Simulation summary

compound & space group & system & functional & remark & result \\
\hline
chlorinated m-HfO$_2$($\bar{1}$11) with 9.2 Cl/nm² & - & reaction Hf(acac)2* + Cl* + Hacac(g) → Hf(acac)3* + HCl(g) at a top Hf atom (originally bonded to 4 O and 3 Cl), 1.31 nm^2 surface supercell & ωB97M-V//r²SCAN+rVV10 & not checked against measurements; a state may be metastable; crowded by its periodic images; includes the strain of a crowded layer; may include a rearrangement of the surface & reaction energy of the ligand's uptake 0.15 eV \\
Co solute at the (10$\bar{1}$1)[1$\bar{2}$10] STGB in hcp Ru & - & 1.52 solute atoms/nm² & RPBE & the same calculation in r2SCAN missed its lab check & most negative segregation energy among the sites, from the most stable site in bulk Ru (negative = attractive) -0.37 eV \\
Si0.5Ge0.5(100), with OH on each dimer's Si and H on its Ge, on alternate sides of the row & - & (dimethylamino)trimethylsilane adsorbed, 1.22 nm² surface unit cell, gas-phase pressure of 10 Pa & transition-state theory on r²SCAN+rVV10 & not checked against measurements; one random arrangement of the alloy & log10 θ$_{mol}$,eq (fractional, non-reactive) at 250 °C -6.3 \\
Ni$_2$TaAl intermetallic & Fm$\bar{3}$m & geometry optimized at the r²SCAN level & LAK + Boltzmann transport with a constant mean free path & not checked against measurements; the lattice has imaginary phonons at 295 K in one or more functionals & transverse ordinary magnetoresistance Δρ/ρ$_0$ (three-axis mean, B × mean free path = 100 T·nm) 0.58 %; transverse ordinary magnetoresistance Δρ/ρ$_0$ (three-axis mean, B × mean free path = 1000 T·nm) 34 %; longitudinal orbital magnetoresistance Δρ/ρ at Bℓ = 100 T nm, averaged over three axes 0.22 %; longitudinal orbital magnetoresistance Δρ/ρ at Bℓ = 1000 T nm, averaged over three axes 4.0 % \\
H-terminated Si(100)-(2×1), one H per dimer atom & - & etch step (*Si)2(*SiH)SiH + H2O2(g) → (*Si)2(*SiH)Si(OH) + H2O(g) (H2O2 replacing H), 1.18 nm^2 surface supercell & r²SCAN+rVV10 & - & bond distance of the new Si–O bond in the final state 1.66 Å \\
F⁻-induced Ge–Si bond scission in the SiGe model cluster Ge(OH)$_2$F-SiH$_3$ in water & - & 3 additional explicit water molecules, 1 M etchant, associative mechanism & LC-ωPBE-D3(BJ)/SMD//B3LYP-D4 & this method missed its lab check; in ωB97M-V/SMD it lies below a neighboring minimum, so is no barrier from that side & G$_{rel}$ of the 1st TS (forming Ge–F bond, 25 °C, zero at separated reactants) 17.1 kJ mol⁻¹; ΔG(TS3, H transfer) vs. separated reactants at 25 °C 163.6 kJ mol⁻¹ \\
aqueous cleavage of the Si-O bond of Si(OH)2-O in the ring Si(OH)2O(SiH2O)2 (a cluster model of strained SiO2) by HF with H3O⁺ & - & with 3 extra water molecules treated explicitly, 1 mol L⁻¹ preassembled etchant, via an associative pathway & ωB97M-V/C-PCM//B3LYP-D4 & this method missed its lab check; in ωB97M-V/SMD it lies below a neighboring minimum, so is no barrier from that side & TS3 free energy vs. free reactants (Si-O bond rupture, 25 °C) 39.6 kJ mol⁻¹ \\
silyl-transfer reaction CuCl + SiH$_4$ → Cu(SiH$_3$) + HCl in the gas phase & - & - & ωB97X-D3(BJ) & - & ΔS$_{rxn}$ at 298 K and 1 bar 9.6 J/(mol K); ΔZPVE from reactants to products -3.3 kJ mol⁻¹ \\
monoclinic HfO$_2$(001) slab confined between the (001) faces of two TaN electrodes & - & Ta atom (bonded to 6 N at 2.13 to 2.37 Å; 4.3 Å into the electrode from the electrode's outer plane) in a stack & LAK ΔSCF on r²SCAN geometries & atoms' shifts narrowly missed their lab check; one small model of the interface; the stack has a lower, rebuilt form & E$_B$^F(Ta 4f, solid) − E$_B$^V(Ta 4f, TaF$_5$ gas) -11.56 eV; Ta 4f core-level shift relative to the mean binding energy inside the electrode 0.31 eV \\
interstitial O in a non-crystalline In-Ga-Zn mixed oxide (In:Ga:Zn = 2:1:1 by moles of metal) & - & site that forms a peroxide in charge state 0, with one O bonded to Ga at 2.01 Å and In at 2.18 Å and the other to In at 2.20, 2.21 and 2.60 Å, E$_F$ at the CBM, relative to ½O$_2$ & HSE06 (relaxed in HSE06) & a learned potential made the glass; not checked against measurements, and a related check on crystals missed; one site in one model & E$_f$ (q = 0) 0.95 eV; E$_f$ (q = -1) 0.55 eV; E$_f$ (q = -2) -0.32 eV \\
an isolated pair of neutral Ir and Pt atoms & - & lowest electronic state found, relative to the separate atoms & scalar-relativistic LDA & not checked against measurements & interatomic potential at 1 Å 313.4 eV \\
amorphous In-Ga-Zn oxide (In:Ga:Zn = 5:1:6) & - & O atom (bonded to 2 In and 1 Zn; 2.49 Å from the defect) at an O vacancy holding one H (charge +1; as H on metal; the missing O was bonded to 2 In and 2 Zn; nearest metals Zn at 2.0 Å, In at 2.3 Å, Zn at 2.4 Å, In at 2.5 Å and Zn at 2.9 Å) & r²SCAN & not checked against measurements; a learned potential made the glass; without the cell's charged background, about 0.2 eV higher per unit of positive charge; with the core hole its sign may differ & O 1s binding energy shift without final-state effects, relative to the O average in the defect-free film 0.06 eV; initial-state O 1s core-level binding energy shift relative to the same atom in the defect-free structure 0.27 eV \\
gas-phase reaction GeCl3(OPh) → GeCl3 + OPh & - & - & a collision-limit estimate on ωB97M(2)//PBE0-D3(BJ) & not checked against measurements & log10(k∞,max/s⁻¹) at 200 °C -12.7; log10(k∞,max/s⁻¹) at 300 °C -7.0; log10(k∞,max/s⁻¹) at 400 °C -3.0 \\
unpassivated MgO(100) surface & - & ligand transfer O* + SO2Cl2 → O-SO2Cl* + Cl*, which hands Cl to a top Mg atom (originally bonded to 5 O), 1.41 nm^2 surface supercell & RPBE//r²SCAN+rVV10 & not checked against measurements; the ligand ends on another atom & reaction energy from the separated reactants to the product -0.49 eV \\
amorphous SiO$_2$ after drying, with exposed, strained Si and a free OH coverage of 1.4 per nm² & - & reaction [C6H5N]H* + MoCl5 → [C6H5N]MoCl4* + HCl at a full inhibitor layer of aniline (bound by aniline → C6H6N* + H*; 1.4 per nm²), 1.45 nm² surface unit cell, gas-phase pressure of 10 Pa & transition-state theory on HSE06-D3(BJ)//r²SCAN+rVV10 & not checked against measurements; one patch of a glass that a learned potential made; the slab has a lower form; with estimated vibrations & E$_a$ for desorption of the gaseous product (Arrhenius, 400 °C) 0.43 eV; log10 k in s⁻¹ for the product desorption step at 400 °C 11.9 \\
gaseous TiCl(OMe) & - & name: chloro(methoxo)titanium & ωB97M-V//ωB97X-D3(BJ) & - & Ti 3d contribution to the orbital from which the electron is removed in vertical ionisation 52 %; Ti 4s contribution to the orbital from which the electron is removed in vertical ionisation 43 %; RMS radius of the vertically ionized orbital 1.5 Å \\